Computed values

Calculations on gaseous HgI2 (from the crystal with space group Cmc21, 2 formula units per primitive cell) with rev-vdW-DF2 yield a μ of 0.00 D, a smallest harmonic vibrational wavenumber ν̃_min of 49 cm-1 and a mean Hg–I bond distance of 2.600 angstrom.

Calculations on gaseous HfMeCl3 with PBE0-D3(BJ) yield a molecular dipole moment of 1.14 D, a highest occupied molecular orbital (HOMO) energy of -8.65 eV, a calculated H-L gap of 6.94 eV, a zero-point vibrational energy (ZPVE) of 99.2 kJ mol⁻¹, a standard molar entropy at 298 K of 393 J/(mol K) and a strongest IR band position (harmonic) of 385 cm-1.

Calculations on gaseous SiH3SiHCl2 with ωB97X-D3(BJ) yield a μ of 1.58 D.

Calculations on the Al + Zr system (two neutral atoms in free space) (lowest electronic state found, positive if the Zr end is positive) with scalar-relativistic r²SCAN yield a dipole moment with the atoms 1.8 Å apart of 1.65 D, a dipole moment with the atoms 2 Å apart of 1.27 D, a dipole moment with the atoms 2.2 Å apart of 2.07 D and a dipole moment with the atoms 2.4 Å apart of 2.43 D.

With PBE0-D3(BJ), we obtain for gaseous LiCl a molecular dipole moment of 7.01 D, a highest occupied molecular orbital (HOMO) energy of -7.15 eV, a calculated H-L gap of 5.83 eV, a zero-point vibrational energy (ZPVE) of 3.8 kJ mol⁻¹, a standard molar entropy at 298 K of 213 J/(mol K) and a strongest IR band position (harmonic) of 643 cm-1.

With scalar-relativistic r²SCAN, we obtain for the N + Ni system (two neutral atoms in free space) (lowest electronic state found, positive if the Ni end is positive) a dipole moment with the atoms 0.4 Å apart of -1.15 D, a dipole moment with the atoms 0.45 Å apart of 0.02 D, a dipole moment with the atoms 0.5 Å apart of -0.35 D, a dipole moment with the atoms 0.6 Å apart of -0.99 D, a dipole moment with the atoms 0.7 Å apart of -1.16 D and a dipole moment with the atoms 0.8 Å apart of -1.04 D.

Calculations on an isolated pair of neutral Be and Sr atoms (lowest electronic state found, positive if the Sr end is positive) with scalar-relativistic r²SCAN yield a dipole moment with the atoms 1.4 Å apart of 4.97 D, a dipole moment with the atoms 1.5 Å apart of 4.49 D, a dipole moment with the atoms 1.6 Å apart of 4.18 D, a dipole moment with the atoms 1.8 Å apart of 4.37 D, a dipole moment with the atoms 2 Å apart of 5.25 D and a dipole moment with the atoms 2.2 Å apart of 6.23 D.

Calculations on gaseous Si(tBu)Cl3 (name: (tert-butyl)trichlorosilane) with ωB97M-V without VV10//ωB97X-D3(BJ) yield a dipole moment μ of 2.19 D.

Calculations on gaseous Pd(acac)2 (name: bis(acetylacetonato)palladium) with ωB97M-V without VV10//ωB97X-D3(BJ) yield a dipole moment μ of 0.00 D.

Calculations on gaseous AlCl(NH2)2 with PBE0-D3(BJ) yield a molecular dipole moment of 2.42 D, a highest occupied molecular orbital (HOMO) energy of -7.34 eV, a calculated H-L gap of 6.61 eV, a zero-point vibrational energy (ZPVE) of 139.0 kJ mol⁻¹, a standard molar entropy at 298 K of 327 J/(mol K) and a strongest IR band position (harmonic) of 349 cm-1.

With PBE0-D3(BJ), we obtain for gaseous RhHI2 (remark: a ground state's spin is unsure) a molecular dipole moment of 2.08 D, a highest occupied molecular orbital (HOMO) energy of -6.95 eV, a calculated H-L gap of 2.89 eV, a zero-point vibrational energy (ZPVE) of 22.9 kJ mol⁻¹, a standard molar entropy at 298 K of 345 J/(mol K) and a strongest IR band position (harmonic) of 2306 cm-1.

With PBE0-D3(BJ), we obtain for gaseous ZrCl4(SMe2) a molecular dipole moment of 5.35 D, a highest occupied molecular orbital (HOMO) energy of -7.97 eV, a calculated H-L gap of 5.62 eV, a zero-point vibrational energy (ZPVE) of 217.1 kJ mol⁻¹, a standard molar entropy at 298 K of 495 J/(mol K) and a strongest IR band position (harmonic) of 400 cm-1.